DFT results

At the r2SCAN+rVV10 level, polar orthorhombic (Pca21) Hf0.5Zr0.5O2 with Mg on 3.12% of the cation sites and compensating vacancies on 1.56% of the O sites ((111) film at +3% biaxial strain, one quasi-random Zr16Hf15MgO63 cell) shows a volume per cation site of 34.62 Å³, a mean polar displacement of the anions from their fluorite sites of 0.230 Å and a mean in-plane stress (positive if tensile) of 8.8 GPa. According to r2SCAN + Boltzmann transport with a constant mean free path, Nb3B4 (Immm) (r2SCAN-relaxed structure, a < b < c) (remark: this method missed its lab check) has an apparent carrier density from the size of the mean Hall coefficient at 295 K of 4.76 ×10²² cm⁻³ and a Hall mobility at 295 K per nm of mean free path of 1.25 cm²/(V s).